First-principles data

Calculations on a substitutional silicon impurity at the hafnium site adjacent to the oxygen vacancy in polar orthorhombic HfO2 (Pca2_1, orthorhombic) (S = 1/2 center of charge -1 and roughly C1 symmetry, on the O site coordinated by 3 Hf at 2.10 Å on average) with PBEsol on HSE06 geometries (remark: the electron may be partly the host's own) yield a net spin magnetization summed over all Hf sites of 0.23 electrons, a net spin magnetization summed over all O sites of 0.33 electrons and a net spin magnetization summed over all Si sites of 0.44 electrons.